Simulation summary

Within rev-vdW-DF2//r2SCAN+rVV10, the reaction N-H* + MoCp2H2 → N-MoH2(C5H5)* + CpH (MoCp2H2 = bis(cyclopentadienyl)dihydridomolybdenum) at a full inhibitor layer of acetylacetone (enol) (bound by Hacac + NH2* → C5H7O2* + NH3; 3.4 per nm²) on amorphous Si3N4 with 4.3 NH2 and 4.3 NH per nm² (1.16 nm² cell) (remark: not checked against measurements; a structure isn't fully relaxed; from a constrained structure, not a true saddle; its edge-sharing tetrahedra may be unusually reactive; one patch of a glass that a learned potential made; the slab has a lower form) is found to have a transition-state energy (relative to the separated reactants) of 7.23 eV, an activation barrier (from the adsorbed state) of 7.83 eV and a shift of the transition-state energy by the inhibitor (inhibited less uninhibited surface, each at its best site) of 5.88 eV. Within rev-vdW-DF2, the Mo(CO)2/Mo(321) adsorption system is found to have a net Bader charge on the adsorbate of -1.95 e, a work function change on adsorption (one adsorbate per 1.11 nm²) of 0.19 eV and a highest harmonic wavenumber of the adsorbate of 1278 cm-1. Si_As at the As core of the Frank partial bounding an intrinsic stacking fault in cubic gallium arsenide (F-43m) ((111) stacking fault bounded by a 1/3⟨111⟩ partial running along ⟨110⟩, minimum-energy core found, linear defect density 1 per 16.0 Å) was studied in r2SCAN (remark: this method missed its lab check in Si; includes the potential of a charged line, which depends on the cell), where its binding energy to the dislocation (positive if they attract, charge -1) equals 0.55 eV. Within r2SCAN, the 13 O atoms (those within 4 Å of the defect) at an O vacancy holding one H (charge +1; as H on metal; the missing O was bonded to 3 In and 1 Zn; nearest metals In at 2.0 Å, In at 2.2 Å, Zn at 2.3 Å, In at 2.4 Å and Zn at 3.2 Å) in amorphous In-Ga-Zn-O (In:Ga:Zn = 4:1:1) (remark: not checked against measurements; a learned potential made the glass; without the cell's charged background, about 0.2 eV higher per unit of positive charge) is found to have a mean initial-state O 1s binding-energy shift (relative to the same atoms without the defect) of 0.16 eV.